Crystal	System	Theory	Remark	Result
an adlayer of atomic F on Si-terminated Mo5Si3(110)	1.01 nm² cell	harmonic free energies on optB88-vdW//rev-vdW-DF2	not checked against measurements; rough, and ignores reactions; a lower bound, as no denser layer was counted	equilibrium coverage (200 °C, under 10 Pa of F2) 17.9 per nm²; equilibrium coverage (300 °C, under 10 Pa of F2) 17.9 per nm²; equilibrium coverage (400 °C, under 10 Pa of F2) 17.9 per nm²
NH3/Ir(111)	lateral cell area: 1.03 nm²	harmonic free energies on rev-vdW-DF2	rough, and ignores reactions	equilibrium coverage (200 °C, under 10 Pa of NH3) 1.0 per nm²; equilibrium coverage (300 °C, under 10 Pa of NH3) 0.0 per nm²; equilibrium coverage (400 °C, under 10 Pa of NH3) 0.0 per nm²
CO adlayer on the Ni/Si-terminated NiSi(010) surface (b < a < c)	lateral cell area: 1.16 nm²	harmonic free energies on rev-vdW-DF2	not checked against measurements; rough, and ignores reactions	equilibrium coverage (200 °C, under 10 Pa of CO) 6.9 per nm²; equilibrium coverage (300 °C, under 10 Pa of CO) 0.0 per nm²; equilibrium coverage (400 °C, under 10 Pa of CO) 0.0 per nm²